Simulation summary

PET-OMat-S (machine-learned potential) predicts that DyLiRbCsBr6 (Pmmm) (remark: doubtful: the cell and its end members may not have kept one structure) has a mixing enthalpy with respect to P4/mmm Rb2LiDyBr6 and P4/mmm Cs2LiDyBr6 of 0.202 meV atom⁻¹.